{"compound": "a single Mn adatom at a B step (with a triangular microfacet) of Al(111)", "method": "GGA-PBEsol", "remark": "the same calculation in r2SCAN+rVV10 missed its lab check on metal adatoms; the adatom is metastable, as it's lower once it enters or rearranges the surface", "energy change on adsorbing a free atom at the step's foot (negative if bound) [eV]": -3.543}
{"compound": "amorphous phase of In-Ga-Zn-O with 1:4:1 cation stoichiometry", "system": "Ga atom (with a share of the trapped electrons; neighbours O at 1.85, 1.91 and 1.92 Å; nearest metal Ga at 2.37 Å; 1.66 Å from the defect) at an O vacancy holding one H (charge -1; as H on metal; the missing O was bonded to 3 Ga; nearest metals Ga at 1.7 Å, Ga at 1.7 Å, Ga at 1.7 Å, Ga at 3.5 Å and Ga at 3.7 Å)", "method": "LAK ΔSCF on r2SCAN geometries", "remark": "not checked against measurements; a learned potential made the glass; metals trap two of the electrons, and in HSE06 such forms are almost never as stable as charge +1; without the cell's charged background, about 0.2 eV higher per unit of positive charge", "gallium 2p core-level binding energy minus its mean value in the film without defects [eV]": -0.64}
{"compound": "AlAs (F-43m) at 6.25% Si occupancy of the As site (1.4×10²¹ Si atoms per cm³)", "system": "periodically repeated neutral dopants, lattice constants fixed at the undoped r2SCAN values, no SOC", "method": "LAK on r2SCAN geometries", "remark": "not checked against measurements; the mass is rough, as the band is strongly mixed", "v_doped/v_undoped (band velocity at the Fermi surface, supercell folding corrected)": 1.02}
{"compound": "TaN (tantalum mononitride)", "space_group": "P-62m", "system": "point defect Ni(i)", "method": "RPBE on r2SCAN geometries", "remark": "not checked against measurements; may not be converged with the cell's size", "dissolution energy of Ni, referenced to bulk Ni [eV]": 5.56}
{"compound": "gaseous Ge(Me-amd)2", "system": "name: bis(N,N'-dimethylacetamidinato)germanium", "method": "binary-encounter-Bethe (BEB) theory on G0W0 levels//ωB97X-D3(BJ)", "remark": "not checked against measurements", "electron energy at the ionization cross section maximum [eV]": 70}
{"compound": "amorphous Al2O3 layer on beta-Ga2O3(-201)", "system": "O vacancy with added H (charge +3; 1.6 Å into the amorphous Al2O3 from the interface; nearest its centre are H at 0.0 Å, O at 1.0 Å and O at 1.7 Å) in a stack", "method": "PBEsol on HSE06 geometries", "remark": "atoms' shifts narrowly missed their lab check; one small model of the interface; the glass has partly ordered; includes a wider rearrangement of the stack; atoms move off their sites; the passivant doesn't stay bonded at the defect", "defect-induced O 1s core-level binding-energy shift without final-state effects, for an individual atom 1.0 Å from the defect centre [eV]": 1.80, "defect-induced O 1s core-level binding-energy shift without final-state effects, for an individual atom 1.7 Å from the defect centre [eV]": 0.40, "defect-induced Al 2p core-level binding-energy shift without final-state effects, for an individual atom 2.2 Å from the defect centre [eV]": 0.44, "defect-induced Al 2p core-level binding-energy shift without final-state effects, for an individual atom 2.4 Å from the defect centre [eV]": 0.80, "defect-induced Al 2p core-level binding-energy shift without final-state effects, for an individual atom 2.6 Å from the defect centre [eV]": -0.05, "defect-induced O 1s core-level binding-energy shift without final-state effects, for an individual atom 2.6 Å from the defect centre [eV]": 0.75}
{"compound": "transition state 2 of the aqueous-phase Zr(OH)2F-OZr(OH)3 + H3PO4 reaction (Zr–O scission, cluster model of ZrO2)", "system": "3 further explicit waters, etchant at 1 mol/L, a path on which the metal first binds the new group; at this point: H transfer", "method": "ωB97M-V/SMD//B3LYP-D4", "Wiberg bond order (WBO) of the zirconium–oxygen bond to the leaving group": 0.59, "q_IAO(central Zr) [e]": 1.78, "leaving-oxygen IAO charge [e]": -0.84}
{"compound": "Ni(111) at a terrace loading of 1.2 I/nm²", "system": "etch step *NiI + *I → NiI2(g) (the Ni is an adatom, and takes I from the terrace), 0.83 nm² supercell", "method": "RPBE//r2SCAN+rVV10", "remark": "not checked against measurements", "activation energy barrier [eV]": 0.12, "reverse activation barrier relative to the adsorbed products [eV]": 0.39}
{"compound": "one Y atom on free-standing monolayer 1H-MoSe2 with a vacancy of one Mo and three of its Se neighbours (cut from the upper face)", "system": "where it lands from above", "method": "r2SCAN+rVV10", "QTAIM charge of Y [e]": 1.69, "Hirshfeld atomic spin moment, Y [Bohr magnetons]": 0.12, "total magnetic moment [Bohr magnetons]": 1, "shortest Y-Se distance [Å]": 2.70, "shortest Y-Mo distance [Å]": 2.98}
{"compound": "aq. reaction producing SiH3(OH) + Ti(OH)2(OSiH3)2 from H2O + Ti(OH)(OSiH3)3", "system": "purely implicit solvation in pure water, undissociated molecules at 1 M", "method": "DLPNO-CCSD(T)/CBS//B3LYP-D4 plus ωB97M-V/SMD solvation", "remark": "checked against only a few measurements", "reaction free energy at 25 °C [kJ/mol]": 17.6}
{"compound": "Si (silicon)", "system": "Pt(Si)-B(Si) associate, energetically preferred configuration in each charge state", "method": "r²SCAN", "(0/+) level relative to the valence band maximum [eV]": 0.17, "d(ET − EV)/dp, +1/0 level [meV/GPa]": -8, "pressure coefficient of the depth of the (+1/0) charge transition level below the conduction band edge [meV/GPa]": -10}
{"compound": "HfZrO4 (HZO)", "space_group": "Pc", "system": "H(i)-La(Zr) associate, polar orthorhombic phase, Hf and Zr in alternate (001) planes, charge 0, atom: O with 1 Hf at 2.02 Å, 1 Zr at 2.07 Å and 1 La at 2.21 Å, 2.2 Å from the defect", "method": "HSE06 ΔSCF on r2SCAN geometries", "remark": "such values missed their lab check", "O 1s binding energy shift with respect to the corresponding site in the pristine bulk [eV]": -0.27, "O 1s XPS chemical shift vs. the mean of all oxygen sites in the defect-free crystal [eV]": -0.51}
{"compound": "single cesium adatom on suspended monolayer PtS2 (1T polytype) without defects", "system": "where the adatom comes to rest", "method": "r2SCAN+rVV10", "remark": "the spin state depends on the k-mesh", "Hirshfeld atomic spin moment, Cs [Bohr magnetons]": 0.03, "total magnetic moment [Bohr magnetons]": 1}
{"compound": "gaseous GaMe2(hmds)", "system": "name: (bis(trimethylsilyl)amido)dimethylgallium", "method": "binary-encounter-Bethe (BEB) theory on Hartree-Fock orbitals with an ωB97M-V threshold", "remark": "not checked against measurements", "total electron-impact ionization cross section at 10 eV [Å²]": 0.301, "total electron-impact ionization cross section at 12 eV [Å²]": 0.989, "total electron-impact ionization cross section at 15 eV [Å²]": 3.54, "total electron-impact ionization cross section at 20 eV [Å²]": 11.6, "total electron-impact ionization cross section at 30 eV [Å²]": 22.8, "total electron-impact ionization cross section at 50 eV [Å²]": 32.0}
{"compound": "W/o-Hf0.5Zr0.5O2/W stack in short circuit ((001)-oriented Pca2_1 film, (110)-oriented metal)", "system": "8 cation planes thick, ordered alloy, bcc W strained to fit the film, single domain, polarization counted from cubic fluorite, with Sn in place of all the outermost cations at its top interface, polarized toward the top interface, planes counted from the interface that the polarization points away from", "method": "r2SCAN+rVV10", "remark": "not checked against measurements; an interface reacted", "out-of-plane polar displacement of cations relative to anions in cation layer 2 [Å]": 0.31, "out-of-plane polar displacement of cations relative to anions in cation layer 3 [Å]": 0.33, "out-of-plane polar displacement of cations relative to anions in cation layer 4 [Å]": 0.33, "out-of-plane polar displacement of cations relative to anions in cation layer 5 [Å]": 0.34, "out-of-plane polar displacement of cations relative to anions in cation layer 6 [Å]": 0.34, "out-of-plane polar displacement of cations relative to anions in cation layer 7 [Å]": 0.35}
{"compound": "TiSi2 (titanium disilicide)", "space_group": "Fddd", "system": "point defect Sc(Si)", "method": "PBEsol on r2SCAN geometries", "remark": "not checked against measurements", "Sc impurity formation energy, referenced to bulk Sc and bulk Si [eV]": 1.38}